Calculated properties

According to ωB97X-D3(BJ), gaseous PMe2(NiPr2)⁺ (doublet, cation of: (diisopropylamino)dimethylphosphine) has a P partial atomic charge (Hirshfeld) of 0.39 e, a q_Hirshfeld per Me ligand of 0.12 e, a Hirshfeld charge on the diisopropylamide ligand of 0.37 e, a Hirshfeld N_α − N_β for the P atom of 0.48, a Hirshfeld ρ_s per Me ligand of 0.07 and a diisopropylamido-ligand Hirshfeld spin of 0.36.